Simulation summary

LuLaIr6B4 (P6/mmm), +1.5% uniaxial strain along [0001] / DFT (PBE) / a 5.450 Å / unit-cell parameter c 6.470 Å / ρ$_{calc}$ 15.07 g/cm3 / mean NN distance 2.390 Å / shortest B–neighbor distance in the first coordination shell 2.227 Å / longest B bond length in the first coordination shell 2.286 Å
WMo$_{2}$VTe$_{8}$ (No. 6), -0.5% biaxial strain in the (001) plane / PBE+D3(BJ) / a 6.288 Å / length of lattice vector b 3.452 Å / unit-cell parameter c 13.14 Å / ρ$_{calc}$ 8.446 g/cm3 / mean NN distance 2.712 Å / shortest Te–neighbor distance in the first coordination shell 2.657 Å